GLLB-SC predicts that SrCaRuH6 (space group F-43m) has an electron effective mass of 0.70 m_e.
r2SCAN+D3(BJ) predicts that α-MgCl2 (space group R-3m) has an electron effective mass of 0.38 m_e.
HSE03 predicts that InGaSe3 (space group C2/m) has an electron effective mass of 0.16 m_e.
r²SCAN gives Y4Ag4TeSe7 (space group P3m1) an electron effective mass of 0.52 m_e.